## gas-phase reaction AlH2(OtBu) → AlH + tBuOH
ωB97M-V//PBE0-D3(BJ) results
remark: not checked against measurements
activation enthalpy at 298 K (one step): 294.0 kJ/mol
Gibbs energy of activation at 298 K and 1 bar (one step): 292 kJ/mol
Gibbs energy of activation at 500 K and 1 bar (one step): 291 kJ/mol
Gibbs energy of activation at 700 K and 1 bar (one step): 290 kJ/mol

## gas-phase abstraction Ru(EtCp)(dmpd) + H → Ru(cyclo[C(CHCH3)CHCHCHCH])(dmpd) + H2, dmpd: 2,4-dimethylpentadienyl
ωB97M-V//ωB97X-D3(BJ) results
remark: this method missed its lab check on activation energies
activation enthalpy at 298 K (from separated reactants, doublet path): 23.4 kJ/mol

## gas-phase reaction Ge(OiPr)4 + HF → GeF(OiPr)3 + iPrOH
PBE0-D3(BJ) results
remark: not checked against measurements; the barrier from the reactants' complex may be much higher
activation enthalpy at 298 K (one step, from separated reactants): 21.3 kJ/mol
activation entropy at 298 K and 1 bar (one step, from separated reactants): -140 J/(mol K)

## the gas-phase reaction SbF3 + H2O → SbF2(OH) + HF
ωB97M(2)//PBE0-D3(BJ) results
remark: not checked against measurements; the barrier from the reactants' complex may be much higher
activation enthalpy at 298 K (one step, from separated reactants): 31.1 kJ/mol